Calculated properties

| Compound | Space group | System | Functional | Remark | N↑ − N↓ in the atom's Voronoi cell [electrons] |
|---|---|---|---|---|---|
| diamond cubic Si | Fd-3m | Ag on Si's site, charge 0, spin 1/2, about Cs symmetry, nucleus: Si with 4 Si at 2.35 to 2.36 Å, 6.71 Å from the atom with the most spin, mean of 2 alike | PBEsol on HSE06 geometries | not the lowest state that a search found; not HSE06's ground state; may be spin-contaminated; sensitive to the k-mesh | 0.026 |